Task: estimate the r2SCAN+rVV10 result for GePS3 (space group Pc).
Answer: orientationally averaged effective hole mass (harmonic average) 1.373 mₑ

Q: What does LDA give for rhombohedral Tl₃AsS₃ (space group R3m, rhombohedral) (ε_biax = +2% in the (112̄0) plane, all other strains zero)?
A: The orientationally averaged effective hole mass (harmonic average) is 0.396 mₑ.

Task: estimate the PBE+SOC result for wurtzite zinc telluride.
Answer: orientationally averaged effective hole mass (harmonic average) 0.174 mₑ
In the lab, ZnTe (zinc blende, F-43m) shows a hole mass of 0.6 m_e (single value).

Q: What does PBEsol give for orthorhombic Ag₅BiS₄ (space group Cmc2₁, orthorhombic)?
A: The orientationally averaged effective hole mass (harmonic average) is 0.988 mₑ.

Task: estimate the r2SCAN result for Mo4SeS7 (space group Cm).
Answer: orientationally averaged effective hole mass (harmonic average) 0.698 mₑ

Q: What does SCAN give for orthorhombic calcium carbonate (space group Pnma, orthorhombic) (remark: doubtful)?
A: The orientationally averaged effective hole mass (harmonic average) is 2.911 mₑ.

Q: What does LDA give for SnCdO2 (space group P4mm)?
A: The orientationally averaged effective hole mass (harmonic average) is 0.721 mₑ.

Q: What does PBE give for Na2TaNbO6 (space group P4/mmm) (remark: doubtful)?
A: The orientationally averaged effective hole mass (harmonic average) is 1.705 mₑ.